{"formula": "monoclinic AsNSr₂Zn", "sg": "P2₁/m", "xc": "r²SCAN+rVV10", "total magnetic moment per atom [Bohr magnetons per atom]": 0.0}